DFT results

A thin film exposing the (11-20) face of TiV2C2 (film thickness ~7 Å, plane indexed on the ordered lattice) was studied in DFT-PBEsol, where its lattice constant a equals 5.088 Å, its lattice constant b equals 7.132 Å, its mean distance to the nearest neighbour equals 1.958 Å and its height between the outermost atoms equals 5.883 Å.